First-principles data

| crystal | symmetry | case | functional | remark | result |
|---|---|---|---|---|---|
| orthorhombic SrLaAgSTe2(010) surface | Cmcm | t_film = 14.4 Å | hybrid DFT (HSE06) | - | surface energy per unit area 0.5 J/m2 |
| PbSnS2 | - | film, in (10-10) orientation,, ~8 Å thick ({211} of the parent cubic lattice), outermost Pb replaced by Hg | DFT (LDA) | - | theoretical direct band gap 0.323 eV |
| tetragonal Lu2MoO6(101) surface | I-42m | t_film = 11.6 Å | WC | - | E_vac − E_CBM 3.1 eV |
| hexagonal Zr3Co2PdAl3 | P-62m | - | DFT-PBEsol | - | V/N 16 Å3/atom |
| tetragonal NbMo5Pt2 | P-4m2 | - | SevenNet-0 (machine-learned potential) | - | isotropic shear modulus μ (Hill approximation) 51.59 GPa; E_Hill 144.6 GPa; maximum phonon frequency at Γ (simulation cell) 253.5 cm^-1; alloy formation enthalpy from the Pm-3n parent compounds Mo3Pt and Nb3Pt -39.28 meV per atom; isotropic Poisson ratio (VRH) 0.401; longitudinal sound velocity v_l (polycrystalline) 5.035 km/s |
| trigonal ScInSnF6 | P3 | atomically thin sheet, 1L | DFT (LDA) | - | theoretical direct band gap 4.190 eV |
| orthorhombic HfTiZnN | Cmcm | - | PBEsol+DMFT | - | largest screened d-shell local moment in the paramagnetic phase 0.111 Bohr magnetons; max. d-shell μ_inst 1.534 Bohr magnetons; quasiparticle mass enhancement factor m*/m_b 1.095 |
| NbRh2Cu | P4/mmm | Ni substituting for Cu, 1 in 8 | HISS | - | mean density of states in a window of roughly ±0.4 eV centred on E_F 0.154 states/eV per atom |
| rhombohedral Ag7Cu2 | R-3 | neutral Cu self-interstitial, 36-atom supercell | DFT (LDA) | doubtful | mean density of states in a window of roughly ±0.4 eV centred on E_F 0.247 states/eV per atom |
| trigonal Ir3Si2(11-20) surface | P-3m1 | t_film = 7.9 Å | DFT-PBEsol | - | vacuum work function 5.2 eV |
| RuO3 | P6322 | (11-20) surface, 9.4 Å film | HSE12 | - | theoretical bandgap energy 0.0 eV |
| monoclinic Ge3Si4C3 | Cm | neutral C vacancy (site 1 of 3), 30-atom supercell | DFT (r2SCAN) | - | average displacement of first-nearest-neighbor atoms away from the defect site -0.117 Å; largest displacement of a host atom 0.318 Å |